Computed values

a free-standing (-111) film of 6 cation layers cut from monoclinic (P21/c) Hf0.5Zr0.5O2, Hf and Zr in alternate planes, with 2 H2O taken up on each face, doped with 1 Ti for Hf per 44 Å² cell, dopants in the second cation layer at the face with the higher vacuum level before doping
functional: r2SCAN on r2SCAN+rVV10 geometries
remark: not checked against measurements; sensitive to the arrangement of H
doping-induced change in the vacuum-level step (face with the higher undoped vacuum level minus face with the lower): 0.18 eV

Mn_Si at the (131) twin boundary in C54 TiSi₂, most stable site, one solute atom per 0.73 nm², with a the shortest axis and c the longest
functional: r2SCAN
distance from the Mn solute to the nearest Si atom: 2.50 Å
distance from the Mn solute to the nearest Ti atom: 2.70 Å
Bader charge of solute Mn: 0.30 e
μ_Hirshfeld(Mn solute): 3.36 μ_B
Voronoi volume of the Mn solute: 14.3 Å³

bare Rh(111), band of the bend of CH bonded to two C and Co (mixed with the C-C stretch of CH bonded to two C and Co; the 4th highest in wavenumber of 6 such; 2 modes per cell) at the reacting site after the step CoCp(CO)2 → Co(C5H5)(CO)* + CO*, 1.0 nm² cell
functional: r2SCAN+rVV10
remark: such values missed their lab check in r2SCAN+rVV10; the product may have lower forms
mean harmonic wavenumber weighted by IR intensity: 1016 cm^-1
harmonic frequency with H replaced by D: 778 cm^-1

a regular Si-Si bond with added F near the interface of SiO2 on Si(001) (model 2), 1.9 Å into the Si from interface 1
functional: r2SCAN
remark: one site in one model; a metastable level in HSE06; the same calculation in HSE06 missed its lab check
(+1/0) charge transition level above the Si VBM: 0.70 eV

α-germanium, substitutional Au impurity, at the measured lattice, charge -2, spin 1/2, about Cs symmetry, nucleus: Ge with 4 Ge at 2.45 to 2.46 Å, 6.03 Å from the atom with the most spin, mean of 2 alike
functional: PBEsol on HSE06 geometries
remark: not a gapped ground state in this method; sensitive to the k-mesh; the isotropic part lacks core polarization
⁷³Ge Fermi contact hyperfine interaction: -9.97 MHz
⁷³Ge axial hyperfine parameter b (defined by A∥ = a + 2b): -1.38 MHz

oxygen vacancy (V_O) in amorphous indium titanium oxide with In:Ti = 5:1, Fermi level at the conduction band minimum, against ½O2
functional: HISS
remark: a learned potential made the glass; not checked against measurements; single trapped electrons weren't searched, and may be lower in hybrids
root-mean-square deviation of the formation energy from its site average, charge +2: 0.52 eV

amorphous indium gallium zinc oxide with an atomic ratio of In:Ga:Zn = 5:1:3, O atom (neighbours Zn at 1.98 Å (which has 4 O), In at 2.19 Å (5 O), In at 2.30 Å (4 O), In at 2.34 Å (6 O); 3.65 Å from the defect) at an O vacancy (charge 0; the missing O was bonded to 2 In and 2 Zn; nearest metals Zn at 1.5 Å, In at 1.9 Å, In at 2.0 Å, Zn at 2.9 Å and Zn at 3.5 Å), 1 eV broadening, energy scale calibrated to ZnO's measured peak
functional: r2SCAN with a full core hole
remark: not checked against measurements; a learned potential made the glass; the structure isn't a minimum in HSE06
O K-edge σ_abs at peak 1 of 3: 0.89 Mb
O K-edge absorption cross section at the 2nd of 3 peaks: 0.85 Mb
maximum cross-section of the 3rd of 3 peaks in the O K-edge absorption spectrum: 0.43 Mb

amorphous Ru48Al12N40, melt-quenched
functional: LDA on PBEsol geometries
remark: some light atoms bonded to each other; not fully relaxed; a learned potential made the glass
g(E_F): 0.59 states/(eV atom)

amorphous Ga-Zn oxide (Ga:Zn = 5:1), Ga atom (bonded to 5 O at 1.88 to 2.02 Å) (the higher in coupling of 2 such), defect-free, quenched sample 8
functional: r2SCAN
remark: such values missed their lab check; a learned potential made the glass
⁷¹Ga quadrupole coupling C_Q (eQV_zz/h): 27.5 MHz
asymmetry parameter η of the electric field gradient tensor: 0.66

regular Ga–O bond, near-interface, Al₂SiO₅ on GaN(0001), 0.1 Å into the amorphous Al2SiO5 from interface 1, the Ga face, (0001), of GaN against Al2SiO5, total charge 0, reaction: Ga-O + H2 → Ga-H + H-O
functional: r2SCAN + transition-state theory with a kT/h prefactor
remark: one path at one site in one model; the products have a lower arrangement; not checked against measurements
log10(k_rev/s⁻¹) with zero-point energy correction at 125 °C: 10.5
log10(k_rev/s⁻¹) with zero-point energy correction at 400 °C: 11.7

GaN (0001) slab carrying 0.75 F per top Ga, etch step *GaF2 + HCl(g) → *GaF2-Cl + H (on 1 N), where Cl is shared with Ga and Ga (HCl splitting its H-Cl bond), 1.05 nm² cell
functional: rev-vdW-DF2//r2SCAN+rVV10
remark: not checked against measurements; other bonds change too; the polar slab has an unscreened field
reaction energy ΔE_r from the isolated reactants to the product: -0.83 eV

substitutional Mo at the Ta site 1.2 Å below the Si-terminated TaSi₂(10-12) surface
functional: rev-vdW-DF2
Mo–Ta nearest-neighbour distance: 3.09 Å

amorphous Ga₂O₃ (a-Ga₂O₃), Ga atom (bonded to 4 O; 3.54 Å from the defect) at interstitial H (charge +1; as a hydroxyl; nearest metals Ga at 2.4 Å, Ga at 2.4 Å, Ga at 2.8 Å, Ga at 3.0 Å and Ga at 3.3 Å)
functional: HSE06 on r2SCAN geometries
remark: such values missed their lab check; a learned potential made the glass
⁷¹Ga quadrupole coupling C_Q (eQV_zz/h): -14.3 MHz

isolated Pd adatom at a close-packed step of the Pd(100) surface
functional: transition-state theory on PBEsol
remark: the same calculation in r2SCAN+rVV10 missed its lab check on barriers
per-path rate constant for hopping along the foot of the step at 25 °C: 6900 s⁻¹
per-path rate constant for hopping along the foot of the step at 100 °C: 390000 s⁻¹
per-path rate constant for hopping along the foot of the step at 250 °C: 3.8e+07 s⁻¹
per-path rate constant for hopping along the foot of the step at 400 °C: 4.9e+08 s⁻¹

H/Si(111) at 1 ML on top Si sites with 7.8 H atoms per nm² swapped for Cl, one impact of a neutral 25 eV Ar atom, incident along the normal, on a line that passes 1.72 Å from Cl 2.1 Å above the top and 1.72 Å from Si at the top, slab at 0 K, at the moment of the greatest force on the projectile
functional: r2SCAN molecular dynamics
remark: one trajectory, not a mean
F_net on the projectile: 10.7 eV/Å
projectile–Cl nearest-neighbor distance: 2.04 Å
instantaneous penetration depth of the projectile from the topmost host atom (negative above it): -2.87 Å
projectile's kinetic energy: 18.63 eV

amorphous In-Ga-Zn oxide (In:Ga:Zn = 2:1:1), H atom (neighbours Zn at 1.68 Å (which has 4 O), Ga at 1.73 Å (3 O), In at 2.30 Å (5 O); nearest O at 2.40 and 2.41 Å) at an O vacancy holding one H (charge -1; as H on metal; the missing O was bonded to 1 In, 1 Ga and 1 Zn; nearest metals Ga at 1.5 Å, In at 1.9 Å, Zn at 2.4 Å, Ga at 3.4 Å and Ga at 3.6 Å)
functional: HSE06 on r2SCAN geometries
remark: such values missed their lab check, which had only other elements; a learned potential made the glass; it may ionize in a larger cell; metals trap two of the electrons, and in HSE06 such forms are almost never as stable as charge +1
²H NMR quadrupolar coupling parameter C_Q: 0.072 MHz
asymmetry parameter η of the electric field gradient tensor: 0.34

monoclinic zirconia [P2₁/c, monoclinic], substitutional C on the O site, on the O site with 3 Zr neighbours at a mean 2.09 Å, net spin 1 μB at charge +5 and 0 μB at charge +4, in a metastable form at charge +5
functional: r2SCAN
remark: it has rearranged away from the named sites; one charge is never the lowest (negative U); such values missed their lab check
1D effective phonon energy ħΩ, charge +5, +5/+4 CCD: 79 meV
ΔE_rel at q = +4, initial geometry q = +5: 1.75 eV
Huang–Rhys factor on the q = +4 potential energy surface, starting from the q = +5 structure: 37
1D effective phonon energy ħΩ, charge +4, +5/+4 CCD: 43 meV
emission FWHM at 0 K for electron capture in charge state +5: 0.45 eV

slab model of the orthorhombic Pca21 HfO₂ (011) surface (free-standing, 8 cation layers), polar axis c, with 3 × (O replaced by NH) on each face per 37 Å² cell
functional: r2SCAN+rVV10
remark: not checked against measurements; it may have no barrier to the lower form; sensitive to the arrangement of H; only metastable
vacuum level offset ΔE_vac (positive polar face minus negative polar face): -0.86 eV

InGaZnO₄ (amorphous, quench rate = 3 K/ps), Zn atom (bonded to 4 O; 2.86 Å from the defect) at interstitial H (charge +1; as a hydroxyl; nearest metals Ga at 2.3 Å, Ga at 2.6 Å, In at 2.8 Å, Zn at 2.9 Å and In at 3.0 Å)
functional: r2SCAN
remark: such values missed their lab check; a learned potential made the glass; includes a lasting rearrangement of the glass
QCC C_Q for Zn-67: 34.3 MHz
asymmetry parameter η of the electric field gradient tensor: 0.88

trigonal Ni₂Al₃ [P-3m1, trigonal], Cu diffusion via vacancies, on Al's site, paired with a vacancy of Al
functional: optB86b-vdW on r2SCAN geometries
remark: not checked against measurements; activation energies built on it missed their lab check
activation energy for migration within the (001) plane: 1.19 eV
upper bound on the migration barrier for three-dimensional diffusion: 1.29 eV
E_saddle,max (solute hops) − E_min (solute–vacancy pair): 1.19 eV

amorphous indium gallium zinc oxide with an atomic ratio of In:Ga:Zn = 2:1:3, O atom (bonded to 2 In and 1 Zn; to 3 In and 1 Zn without the defect; 2.09 Å from the defect) at an O vacancy (charge +2; the missing O was bonded to 3 In and 1 Zn; nearest metals Zn at 2.1 Å, In at 2.2 Å, In at 2.4 Å, In at 2.6 Å and In at 3.5 Å)
functional: r2SCAN
remark: not checked against measurements; a learned potential made the glass; includes a lasting rearrangement of the glass; without the cell's charged background, about 0.2 eV higher per unit of positive charge; with the core hole its sign may differ
O 1s BE shift (initial state only) vs. mean O BE of the defect-free film: 0.22 eV
initial-state oxygen 1s core-electron binding energy minus that of the same atom without the defect: 0.03 eV

one iodine atom incorporated on the nickel sublattice of NiSi at 5.0 Å below the Ni/Si-terminated (010) face, axes b < a < c
functional: BEEF-vdW on rescaled rev-vdW-DF2 geometries
remark: the same calculation in rev-vdW-DF2 missed its lab check on pure metals; metastable, as a structure with a displaced host atom lies lower
energy to replace nickel with iodine, using ferromagnetic solid nickel and gas-phase HI minus ½ H₂ as reservoirs: 6.26 eV

reconstructed F-terminated amorphous SiO₂, one impact of a neutral 50 eV Ar atom, incident at 30° from the normal, on a line that passes 1.24 Å from O 2.6 Å below the top and 1.90 Å from Si 4.0 Å below the top, slab at 0 K, at the moment of the greatest force on the projectile
functional: r2SCAN molecular dynamics
remark: one trajectory, not a mean; a learned potential made the glass
F_net on the projectile: 21.9 eV/Å
projectile–O nearest-neighbor distance: 1.69 Å
projectile's kinetic energy: 39.39 eV

gaseous GaMe2(SiMe3), name: dimethyl(trimethylsilyl)gallium
functional: binary-encounter-Bethe (BEB) theory on G0W0 levels//ωB97X-D3(BJ)
remark: not checked against measurements
10 eV total electron ionisation (EI) cross-section: 0.366 Å²
12 eV total electron ionisation (EI) cross-section: 1.32 Å²
15 eV total electron ionisation (EI) cross-section: 3.82 Å²
20 eV total electron ionisation (EI) cross-section: 9.54 Å²
30 eV total electron ionisation (EI) cross-section: 17.2 Å²
50 eV total electron ionisation (EI) cross-section: 22.8 Å²

surface reaction HCOOH* → HCO* + OH* on the (110) facet of Mo precovered with 2.3 acac nm⁻², 1.75 nm² cell, acac: acetylacetonate
functional: harmonic transition-state theory on RPBE//rev-vdW-DF2
remark: the layer rearranges into a higher form than its reference, and a lower one may exist; the layer rearranges into a lower form than its reference; the layer has a lower arrangement that the search missed
log₁₀(k_−1/s⁻¹), reverse step, per site with θ = 1 for each reacting adsorbate, T = 300 °C: -5.7

4H-SiC [P63mc], vanadium (V, which isn't a vacancy) on Si's site next to interstitial H, 4H polytype, charge +1, spin 1/2, on the quasi-cubic site of Si, about C1 symmetry, nucleus: Si with 4 C at 1.85 to 1.95 Å and 1 V at 2.58 Å, 2.58 Å from the atom with the most spin
functional: r2SCAN on HSE06 geometries
atomic spin population (Voronoi partitioning): 0.010 electrons

Si vacancy near the interface of ZrO₂/SiO₂ on Si (001), 1.7 Å into the Si from interface 1, the upper (001) face of Si against SiO2, at a site bonded to 4 Si
functional: TASK
remark: one site in one model; one charge is only metastable; a nearby site is lower; a lower state of another sort isn't counted; the defect moves or rebonds away from this site; includes a wider rearrangement of the stack; the same calculation in HSE06 missed its lab check
(+2/+1) charge transition level above the Si VBM: -0.11 eV

trigonal ditungsten carbide [P-31m, trigonal], Pd diffusion via vacancies, on W's site, paired with a vacancy of W
functional: PBEsol on r2SCAN geometries
remark: the same calculation in r2SCAN missed its lab check
diffusion activation energy at constant vacancy concentration: 2.76 eV

bixbyite In2O3 [Ia-3], Hf on In's site next to interstitial F, charge +1, spin 1/2, on the In site with 6 O at a mean 2.19 Å, about C1 symmetry, nucleus: O with 4 In at 2.13 to 2.23 Å, 2.62 Å from the atom with the most spin
functional: HSE06
remark: a lower, rearranged state exists
¹⁷O A-tensor eigenvalue of smallest magnitude: 0.62 MHz
¹⁷O HFC principal value A_ii (second largest in magnitude): 0.72 MHz
largest-magnitude principal value of the ¹⁷O hyperfine tensor: -35.4 MHz
core correction A_1c to the ¹⁷O Fermi-contact hyperfine coupling: 10.2 MHz

amorphous gallium-zinc oxide (2:1 Ga:Zn), O atom (neighbours Ga at 1.86 Å (which has 4 O), Ga at 1.90 Å (3 O), Ga at 1.92 Å (4 O); 2.38 Å from the defect) at an O vacancy holding one H (charge +1; as H on metal; the missing O was bonded to 2 Ga and 2 Zn; nearest metals Ga at 1.7 Å, Ga at 2.2 Å, Zn at 2.5 Å, Zn at 2.5 Å and Zn at 2.9 Å)
functional: r2SCAN
remark: such values missed their lab check; a learned potential made the glass
¹⁷O quadrupole coupling constant (C_Q): 6.12 MHz
asymmetry parameter η of the electric field gradient tensor: 0.59

non-defective Si-O bond near the SiO₂-on-Si₀.₇₅Ge₀.₂₅(001) interface (Si₀.₇₅Ge₀.₂₅ strained to Si), 0.8 Å into the amorphous SiO2 from interface 1, total charge 0, reaction: Si-O + H2O → Si-OH + H-O
functional: RPBE
remark: one path at one site in one model; the bonds that change differ from those named; not checked against measurements
forward energy barrier: 1.96 eV
backward barrier: 0.47 eV
energy change of the reaction (products minus reactants): 1.49 eV

aqueous acid–base equilibrium [Au(C₃H₃O₄)(H₂O)] ⇌ H⁺ + [Au(C₃H₃O₄)(OH)]⁻, ligand, in any protonation state: malonate
functional: r2SCAN-D4/SMD//B3LYP-D4 with no outer waters and a literature proton hydration energy
remark: the same calculation in ωB97M-V/SMD missed its lab check; the method's mean absolute error on like measurements is 4.0 log units
pKa value at 25 °C: 3.2